Calculated properties

bare W(110) slab, reaction [C5H14NSi]* + Ta(NMe2)5 → NMe2* + [C5H14NSi]Ta(NMe2)4* (Ta(NMe2)5 = pentakis(dimethylamido)tantalum) at a full inhibitor layer of (dimethylamino)trimethylsilane (bound by SiMe3(NMe2) → SiC5H14N* + ½ H2; 2.0 per nm²), 1.48 nm² supercell by optB88-vdW//r²SCAN+rVV10 (remark: not checked against measurements; from a constrained structure, not a true saddle) => ETS − E(separated reactants) 3.69 eV, activation barrier from the adsorbed state 4.54 eV
glassy SiO2, reaction Si-O + HCl → Si-Cl + H-O of one molecule with one Si-O bond, for one 1.63 Å Si–O bond selected for low product energy, attacked Si coordinated by 4 O, leaving O by 2 Si, Si–O–Si angle 143° by rev-vdW-DF2 on r²SCAN+rVV10 geometries (remark: barely checked against measurements; a learned potential made the glass; probably about 0.2 eV too low, to judge by coupled cluster on molecules) => reaction barrier measured from the free molecule and the empty glass 0.91 eV, energy barrier relative to the most stable pre-reaction complex at the bond 1.34 eV
bare Ru(0001), reaction Ru(dmbd)(CO)3 → C9H9O3Ru* + H* (by C-H scission; Ru(dmbd)(CO)3 = tricarbonyl(2,3-dimethylbutadiene)ruthenium) at a full inhibitor layer of ethanol (bound by EtOH → C2H5O* + ½ H2; 5.7 per nm²), less one molecule per cell,, 1.57 nm² cell by rev-vdW-DF2//r²SCAN+rVV10 (remark: not checked against measurements; an unconfirmed saddle; the inhibitors move aside, over an unknown barrier) => ETS − E(separated reactants) 1.25 eV, activation barrier from the adsorbed state 1.58 eV, change in transition-state energy on inhibition, inhibited minus uninhibited, most favourable site on each surface 4.43 eV
amorphous SiOCN containing 11 atomic percent hydrogen (modeled as Si40O40N18C10H14), reaction Si-C + NH3 → Si-NH2 + H-C of one molecule with one Si-C bond, at one 1.98 Å bond picked for a low transition state and for a low product, with the attacked Si bonded to 2 O, 1 N and 1 C, and the leaving C to 2 H and 2 Si at angles of 97°, 109° and 140° to the bond by rev-vdW-DF2 on r²SCAN+rVV10 geometries (remark: barely checked against measurements; the glass is a bond-switching model; probably about 0.2 eV too low, to judge by coupled cluster on molecules) => reaction barrier measured from the free molecule and the empty glass 0.50 eV
bare Cu(111), reaction Hf(OtBu)4 → Hf(OtBu)3* + OtBu* (Hf(OtBu)4 = tetrakis(tert-butoxo)hafnium) at a full inhibitor layer of pyridine (bound by pyridine → C5H4N* + ½ H2; 4.7 per nm²), 1.48 nm² cell by r²SCAN+rVV10 (remark: not checked against measurements; a surface atom is drawn up, over an unknown barrier; from a constrained structure, not a true saddle) => ETS − E(separated reactants) 3.52 eV, activation barrier from the adsorbed state 4.39 eV, change in transition-state energy on inhibition, inhibited minus uninhibited, most favourable site on each surface 4.55 eV
hydroxylated monoclinic ZrO2(-111), with 4.5 bridging OH per nm², reaction O-H* + Ru(tmm)(CO)3 → O-Ru(CO)3(tmm·H)* (Ru(tmm)(CO)3 = tricarbonyl(trimethylenemethane)ruthenium) at a full inhibitor layer of (dimethylamino)trimethylsilane (bound by SiMe3(NMe2) + H* → SiC3H9* + C2H7N; 3.0 per nm²), less one molecule per cell,, 1.33 nm² cell by ωB97M-V//r²SCAN+rVV10 (remark: not checked against measurements) => ETS − E(separated reactants) 0.61 eV, activation barrier from the adsorbed state 1.47 eV, change in transition-state energy on inhibition, inhibited minus uninhibited, most favourable site on each surface 0.17 eV, reaction energy from the separated reactants to the adsorbed products -0.05 eV
amorphous HfO2 with 6.7×10¹⁴ OH/cm², reaction [C6H5N]H* + Hf(NMe2)4 → [C6H5N]Hf(NMe2)3* + HNMe2 (Hf(NMe2)4 = tetrakis(dimethylamido)hafnium) at a full inhibitor layer of aniline (bound by aniline + OH* → C6H6N* + H2O; 4.2 per nm²), 1.19 nm² supercell by ωB97M-V//r²SCAN+rVV10 (remark: not checked against measurements; a higher saddle may lie on the way; an unconfirmed saddle; one patch of a glass that a learned potential made) => ETS − E(separated reactants) 0.94 eV, activation barrier from the adsorbed state 1.77 eV
amorphous Al2O3 with 7.2×10¹⁴ OH/cm², reaction MoF6 → MoF5* + F* at a full inhibitor layer of (dimethylamino)trimethylsilane (bound by SiMe3(NMe2) + H* → SiC3H9* + C2H7N; 2.7 per nm²), 1.11 nm² supercell by rev-vdW-DF2//r²SCAN+rVV10 (remark: not checked against measurements; one patch of a glass that a learned potential made; the slab has a lower form) => ETS − E(separated reactants) 2.11 eV, activation barrier from the adsorbed state 2.46 eV, change in transition-state energy on inhibition, inhibited minus uninhibited, most favourable site on each surface 3.55 eV, reaction energy from the separated reactants to the adsorbed products 0.22 eV